[vdW-DF-cx] LiCdInTe2Se (space group P1), P1 order with 56% unlike pairs: electron effective mass = 0.13 electron masses
[PBEsol] Ga2CS (space group P-4m2), on the lattice of Al2CS (remark: doubtful: the gap is so narrow that the bands may be inverted): electron effective mass = 0.26 electron masses
[PBEsol] InAlWO6 (space group P-31c, No. 163), +1.2% biaxial strain in the (11-20) plane: electron effective mass = 0.90 electron masses
[BEEF-vdW] Cs2MgClI3 (space group Immm, No. 71): electron effective mass = 0.43 electron masses